Calculated properties

Au₇Ni₂ (space group P3̄1m, no. 162), uniaxial ε_[11̄00] = -1.5%, ε⊥ = 0 by HSE06 -> computed band-gap energy 0.00 eV
Ni₂Al (space group Pnma, no. 62), in the Pd₂Al lattice by r²SCAN -> mean nearest-neighbour (NN) spacing 2.593 Å, average of the 13 shortest interatomic distances from the Ni site 2.783 Å
Cr4CoNiB4 (space group Pmmm), -2% biaxial strain in the (100) plane by r²SCAN -> volume 8.5 Å3/atom
Ta₂Cr₃C₂N₃ (space group P3m1, no. 156) by WC -> density of states within about 0.2 eV of the Fermi energy 0.253 states/eV per atom